Calculated properties

r²SCAN run on PtCaTeO₆ (space group P312, no. 149) finished: bulk modulus K = 115 GPa
r²SCAN run on Ag₃Y₂Sr (space group P4/mmm, no. 123) finished: CIE 1976 lightness = 68, CIELAB red-green coordinate a* = 8, b* = 2, chroma C* = 8
r²SCAN run on Pd6ZnIn3 (space group P21/m) finished: worst-axis resistivity scaling figure of merit ρ0 × λ = 20.1 ×10⁻¹⁶ Ω m²
r2SCAN+rVV10 run on Cs4CrS4 (space group P42/nmc) finished: energy above hull (E_hull) = 0.0 meV per atom, E_coh = 3.41 eV atom⁻¹, density ρ = 3.70 g/cm^3